* the reaction Rh(cod)(Cp)* → Rh(cyclo[CH2CH2CHCHCH2CHCHCH])(Cp)* + H* on Rh(111) precovered with 5.1 O per nm², 1.57 nm² cell, cod: 1,5-cyclooctadiene: harmonic transition-state theory on r²SCAN+rVV10//rev-vdW-DF2 (remark: the same calculation in rev-vdW-DF2 missed its lab check on clean surfaces' barriers; any barrier to entering the layer is left out; the slab's lower magnetic state isn't used; may be too fast, as any rise to the separated fragments isn't counted) log10 of the unblocked reaction probability per gas-surface encounter at 300 °C (no blocking by the layer) 0.0
* splitting of surface-bound C2H2 into 2 surface-bound CH fragments on iridium(111) with a pre-existing carbon coverage of 3.9 atoms per nm², 1.03 nm² cell: harmonic transition-state theory on optB88-vdW//rev-vdW-DF2 (remark: the same calculation in rev-vdW-DF2 missed its lab check on clean surfaces' barriers; the search may have missed a lower arrangement of the layer; the barrier may be far too high, as the top wasn't joined to the reactant; any barrier to entering the layer is left out; no saddle, as the path falls straight to the products) log10 of the unblocked reaction probability per gas-surface encounter at 300 °C (no blocking by the layer) 0.0
* reaction Mo(C6H6)2* → Mo(cyclo[CCHCHCHCHCH])(C6H6)* + H* on Mo(110) precovered with 11.4 H per nm², 1.75 nm² cell: harmonic transition-state theory on r²SCAN+rVV10//rev-vdW-DF2 (remark: the same calculation in rev-vdW-DF2 missed its lab check on clean surfaces' barriers; the barrier may be too high, as the path starts above the reactants' lowest state; any barrier to entering the layer is left out; may be too fast, as any rise to the separated fragments isn't counted) log10 of the unblocked reaction probability per gas-surface encounter at 300 °C (no blocking by the layer) 0.0
* reaction N2H4* → 2 NH2* on Ru(0001) precovered with 0.6 cymene per nm², 1.59 nm² cell, cymene: p-cymene: harmonic transition-state theory on r²SCAN+rVV10//rev-vdW-DF2 (remark: the same calculation in rev-vdW-DF2 missed its lab check on clean surfaces' barriers; any barrier to entering the layer is left out) log10 of the unblocked reaction probability per gas-surface encounter at 300 °C (no blocking by the layer) 0.0
* the reaction TaCp(CO)4* → TaCp(CO)3* + CO* on Si-terminated TaSi2(10-12): harmonic transition-state theory on rev-vdW-DF2 (remark: this method missed its lab check on barriers; no saddle, and the path may rise further) log10 of the reaction probability per gas-surface collision at 300 °C -0.2
* dissociation of adsorbed HCN into adsorbed CN and H on the Hf/N-terminated HfN(100) surface: harmonic transition-state theory on RPBE//rev-vdW-DF2 log10 of the reaction probability per gas-surface collision at 300 °C 0.0
* dissociation of MoCl5* into MoCl4* and Cl* on the Si-terminated (112) surface of tetragonal MoSi2 precovered with 16.9 Si/nm², 1.24 nm² cell: harmonic transition-state theory on rev-vdW-DF2 (remark: this method missed its lab check on clean surfaces' barriers; the layer has a lower arrangement that the search missed; the surface itself rearranges; counts from the reactant's rearranged layer; the top may be too high, as its layer is in a higher form than the reactant's; may be too fast, as any rise to the separated fragments isn't counted) log10 of the reaction probability per gas-surface collision at 300 °C 0.0
* the reaction Al(CH3)2Cl* → Al(CH3)Cl* + CH3* on Al-terminated θ-CuAl2(001) precovered with 21.9 Cu per nm², 1.46 nm² cell: harmonic transition-state theory on r²SCAN+rVV10//rev-vdW-DF2 (remark: the same calculation in rev-vdW-DF2 missed its lab check on clean surfaces' barriers; the layer has a lower arrangement that the search missed; the barrier may be too high, as the path starts above the reactants' lowest state; the surface itself rearranges; counts from the reactant's rearranged layer; the top may be too high, as its layer is in a higher form than the reactant's; the layer is metastable; may be too fast, as any rise to the separated fragments isn't counted) log10 of the reaction probability per gas-surface collision at 300 °C 0.0
* the reaction AlHI2* → AlI2* + H* on Al/Co-terminated CoAl(110): harmonic transition-state theory on optB88-vdW//rev-vdW-DF2 (remark: the same calculation in rev-vdW-DF2 missed its lab check on barriers; only an estimate, as no saddle converged) log10 of the reaction probability per gas-surface collision at 300 °C 0.0
* reaction NbH3Cp2* → NbH2Cp2* + H* on Si-terminated NbSi2(10-12) precovered with 4.9 I per nm², 2.05 nm² cell: harmonic transition-state theory on rev-vdW-DF2 (remark: this method missed its lab check on clean surfaces' barriers; the barrier may be far too high, as the path may not begin at the reactant's lowest pose; the layer rearranges into a higher form than its reference, and a lower one may exist; may be too fast, as any rise to the separated fragments isn't counted) log10 of the unblocked reaction probability per gas-surface encounter at 300 °C (no blocking by the layer) -12.5